Simulation summary

According to r2SCAN, ZnGa2GeN4 (I-42m) (temperature: 300, grain: 1) has a lattice contribution to the thermal conductivity at 300 K, maximized over direction (Boltzmann equation, r2SCAN functional) of 91.94 W m⁻¹ K⁻¹, a mean κ_lat at 300 K with no phonon–isotope scattering (r2SCAN phonon BTE) of 98.07 W m⁻¹ K⁻¹, a 4ph scattering rate Γ_4ph normalised by the total rate for heat-carrying modes at 300 K (BTE with r2SCAN force constants) of 3.5 %, a thermal-conductivity-weighted median phonon mean free path at 300 K from r2SCAN BTE calculations of 352.9 nm, a lattice thermal conductivity along the a axis at 300 K from the Boltzmann transport equation with r2SCAN of 86.92 W m⁻¹ K⁻¹ and a r2SCAN lattice thermal conductivity κ_L in the b direction at 300 K from the phonon Boltzmann equation of 86.92 W m⁻¹ K⁻¹. According to r2SCAN, Be4Ge3O10 (Pmn2_1) (temperature: 300) has a lattice contribution to the thermal conductivity at 300 K, maximized over direction (Boltzmann equation, r2SCAN functional) of 30.29 W m⁻¹ K⁻¹, a mean κ_lat at 300 K with no phonon–isotope scattering (r2SCAN phonon BTE) of 20.54 W m⁻¹ K⁻¹, a 4ph scattering rate Γ_4ph normalised by the total rate for heat-carrying modes at 300 K (BTE with r2SCAN force constants) of 5.4 %, a thermal-conductivity-weighted median phonon mean free path at 300 K from r2SCAN BTE calculations of 30.0 nm, a lattice thermal conductivity along the a axis at 300 K from the Boltzmann transport equation with r2SCAN of 30.29 W m⁻¹ K⁻¹ and a r2SCAN lattice thermal conductivity κ_L in the b direction at 300 K from the phonon Boltzmann equation of 8.91 W m⁻¹ K⁻¹. According to r²SCAN+rVV10, VSi2N4 (P6_3/mmc) (temperature: 300) (remark: without scattering by spins) has a lattice contribution to the thermal conductivity at 300 K, maximized over direction (Boltzmann equation, r2SCAN functional) of 189.36 W m⁻¹ K⁻¹, a mean κ_lat at 300 K with no phonon–isotope scattering (r2SCAN phonon BTE) of 134.75 W m⁻¹ K⁻¹, a lattice thermal conductivity along the a axis at 300 K from the Boltzmann transport equation with r2SCAN of 189.36 W m⁻¹ K⁻¹, a r2SCAN lattice thermal conductivity κ_L in the b direction at 300 K from the phonon Boltzmann equation of 189.36 W m⁻¹ K⁻¹ and a κ_ph ∥ c (300 K, BTE, r2SCAN) of 9.60 W m⁻¹ K⁻¹. According to r²SCAN+rVV10, AuSbTe (C2/c) (temperature: 300) has a lattice contribution to the thermal conductivity at 300 K, maximized over direction (Boltzmann equation, r2SCAN functional) of 3.39 W m⁻¹ K⁻¹, a mean κ_lat at 300 K with no phonon–isotope scattering (r2SCAN phonon BTE) of 2.44 W m⁻¹ K⁻¹, a 4ph scattering rate Γ_4ph normalised by the total rate for heat-carrying modes at 300 K (BTE with r2SCAN force constants) of 12.0 %, a thermal-conductivity-weighted median phonon mean free path at 300 K from r2SCAN BTE calculations of 38.4 nm, a lattice thermal conductivity along the a axis at 300 K from the Boltzmann transport equation with r2SCAN of 2.78 W m⁻¹ K⁻¹ and a r2SCAN lattice thermal conductivity κ_L in the b direction at 300 K from the phonon Boltzmann equation of 1.35 W m⁻¹ K⁻¹.